Simulation summary

Formula  Space group  Case  Theory  Remark  Result  observed
FeB-type LaCu  -  (102)-oriented surface  r²SCAN+rVV10  perhaps lowered by a distortion  surface energy 1.13 J/m2  -
Ca4CoO6  R-3c, #167  (11-20)-oriented surface  r²SCAN+U  -  E_ads(CO) on a metal or metalloid ion -0.40 eV  -
La5Pb4  Pnma, #62  -  DFT (r2SCAN)  -  mean atomic volume 34.8 Å3/atom  -
1T-platinum disulfide  P-3m1, #164  -  r²SCANh  -  formation enthalpy -0.47 eV per atom  formation enthalpy = -108.8 kJ/mol